{"compound": "NbNi2Al", "space_group": "P4/mmm, #123", "system": "(110)-oriented surface, thickness t = 9.8 Å", "method": "r2SCAN", "WF [eV]": 4.38}
{"compound": "LaIrZn", "space_group": "P-6m2, #187", "system": "(11-20)-oriented surface, thickness t = 6.5 Å", "method": "HSEsol", "WF [eV]": 3.44}
{"compound": "MoSn2O6", "space_group": "P42/mnm, #136", "system": "(001)-oriented surface, thickness t = 19.4 Å", "method": "r2SCAN", "WF [eV]": 4.34}
{"compound": "Co5Ga6", "space_group": "Immm, #71", "system": "(001)-oriented surface, thickness t = 6.0 Å", "method": "HSE06", "WF [eV]": 4.70}
{"compound": "La2GaAl2Ge", "space_group": "P-6m2, #187", "system": "(11-20)-oriented surface, thickness t = 8.6 Å", "method": "HSE06", "WF [eV]": 3.87}
{"compound": "Zn2Al7", "space_group": "P-31m, #162", "system": "(10-10)-oriented surface, thickness t = 12.7 Å", "method": "r2SCAN", "WF [eV]": 4.18}
{"compound": "ScNbGe", "space_group": "I4/mmm, #139", "system": "(001)-oriented surface, thickness t = 7.4 Å", "method": "r2SCAN+SOC", "WF [eV]": 2.91}
{"compound": "Mg4ZrZn5", "space_group": "P4/mmm, #123", "system": "(110)-oriented surface, thickness t = 9.1 Å", "method": "PBEsol", "WF [eV]": 3.83}
{"compound": "Y4AlCl5", "space_group": "C2/m, #12", "system": "(010)-oriented surface, thickness t = 5.6 Å", "method": "HISS", "WF [eV]": 3.04}
{"compound": "ZrCoSi", "space_group": "P4/nmm, #129", "system": "(100)-oriented surface, thickness t = 13.0 Å", "method": "r2SCAN", "WF [eV]": 3.90}
{"compound": "FeCo5", "space_group": "P-62m", "system": "(10-10) surface, 7.4 Å film", "method": "r2SCAN", "WF [eV]": 4.46}
{"compound": "Cd4FeOSe4", "space_group": "I-4, #82", "system": "(100)-oriented surface, thickness t = 13.6 Å", "method": "r2SCAN", "WF [eV]": 5.05}
{"compound": "Ta2Nb2Ru", "space_group": "I4/mmm, #139", "system": "(110)-oriented surface, thickness t = 4.5 Å", "method": "r2SCAN+rVV10", "WF [eV]": 4.56}
{"compound": "TiNiSi-type MnCoGe", "system": "(010)-oriented surface, thickness t = 5.6 Å", "method": "r2SCAN", "WF [eV]": 4.62}
{"compound": "Ti3WIr2", "system": "slab model of the (110) surface, ~9 Å thick ({110} of the parent cubic lattice)", "method": "r2SCAN", "WF [eV]": 4.48}
{"compound": "Nb3WTe8", "system": "sheet", "method": "PBEsol", "WF [eV]": 5.10}
{"compound": "HfNbIn", "space_group": "I4mm, #107", "system": "(110)-oriented surface, thickness t = 22.6 Å", "method": "HSE06", "WF [eV]": 4.50}
{"compound": "fluorite-type AuGa2", "system": "(111)-oriented surface, thickness t = 10.5 Å", "method": "LDA", "WF [eV]": 4.53}
{"compound": "Mg3NiIn3Ge2", "space_group": "P-62m", "system": "(10-10) surface, 6.3 Å film", "method": "PBEsol", "WF [eV]": 4.21}
{"compound": "YZrCo2", "space_group": "P4/mmm, #123", "system": "(110)-oriented surface, thickness t = 9.0 Å", "method": "PBEsol", "WF [eV]": 3.62}
{"compound": "Ta4Mo", "system": "slab model of the (001) surface, thickness ≈ 8 Å, indexed as {100} in the underlying cubic cell, Zr substituted for the outermost Ta", "method": "LDA", "WF [eV]": 3.78}
{"compound": "Nb8V2Mo", "space_group": "C2/m", "system": "(110) surface, 8.7 Å film", "method": "vdW-DF3-opt2", "WF [eV]": 4.17}
{"compound": "Hf3Pd2NiGaAl2", "system": "slab model of the (010) surface, t_film ≈ 12 Å, surface ∥ parent {10-10}_hex", "method": "vdW-DF-cx", "WF [eV]": 4.21}
{"compound": "Ti2Ir", "space_group": "I4/mmm, #139", "system": "(100)-oriented surface, thickness t = 7.6 Å", "method": "PBEsol", "WF [eV]": 3.91}
{"compound": "La3Ga2Ge4", "space_group": "C2/m, #12", "system": "(010)-oriented surface, thickness t = 8.5 Å", "method": "HISS", "WF [eV]": 3.81}
{"compound": "AuPd2InSn2", "space_group": "P-3m1, #164", "system": "(10-10)-oriented surface, thickness t = 15.9 Å", "method": "PBEsol", "remark": "doubtful: the cells may differ in a second way, such as a distortion that only some of them made, so their differences needn't come from the stated change", "WF [eV]": 4.62}
{"compound": "Ti3GaC", "space_group": "P4/mbm, #127", "system": "(100)-oriented surface, thickness t = 8.7 Å", "method": "HSE06", "WF [eV]": 2.59}
{"compound": "NbAu2Ag", "space_group": "R3m, #160", "system": "(11-20)-oriented surface, thickness t = 7.3 Å", "method": "r2SCAN", "WF [eV]": 4.48}
{"compound": "LaPtAuSi2", "system": "slab model of the (100) surface, approximately 11 Å thick, indexed in the ordered unit cell, with Cu on the outermost Au sites", "method": "HSE06", "WF [eV]": 4.00}
{"compound": "Al2V2O7", "space_group": "C2/c, #15", "system": "(001)-oriented surface, thickness t = 14.5 Å", "method": "PBEsol", "WF [eV]": 4.92}
{"compound": "MgLaSc2Pd4", "space_group": "R-3m, #166", "system": "(11-20)-oriented surface, thickness t = 6.8 Å", "method": "HSE06", "WF [eV]": 3.49}
{"compound": "Ba2Al", "space_group": "P-62m", "system": "(10-10) surface, 22.7 Å film", "method": "PBEsol", "WF [eV]": 2.09}